First-principles data

CSe2 in R-3c (at 1 GPa) was studied in rVV10, where its E_onset (α = 10 μm⁻¹) equals 2.029 eV, its reflectivity at 589 nm equals 40.20 %, its real refractive index (589 nm) equals 4.322, its extinction coefficient k at 589 nm equals 0.764, its real refractive index (193 nm) equals 1.625 and its extinction coefficient k at 193 nm equals 0.445. Within r2SCANh, Na2HI in P4/mmm is found to have an E_onset (α = 10 μm⁻¹) of 4.514 eV, a reflectivity at 589 nm of 7.913 %, a real refractive index (589 nm) of 1.783, an extinction coefficient k at 589 nm of 0.000, a real refractive index (193 nm) of 1.702 and an extinction coefficient k at 193 nm of 0.551. Within TM, MgBi4O8 in P-1 is found to have an E_onset (α = 10 μm⁻¹) of 1.739 eV, a reflectivity at 589 nm of 20.64 %, a real refractive index (589 nm) of 2.501, an extinction coefficient k at 589 nm of 0.591, a real refractive index (193 nm) of 1.799 and an extinction coefficient k at 193 nm of 1.614. As measured, CuInS2 (chalcopyrite, I-42d) has a refractive index of 2.6. CuAu-ordered CuInS2 in P-4m2 was studied in DFT (LDA), where its E_onset (α = 10 μm⁻¹) equals 1.605 eV, its reflectivity at 589 nm equals 28.01 %, its real refractive index (589 nm) equals 2.912, its extinction coefficient k at 589 nm equals 0.935, its real refractive index (193 nm) equals 1.750 and its extinction coefficient k at 193 nm equals 1.992.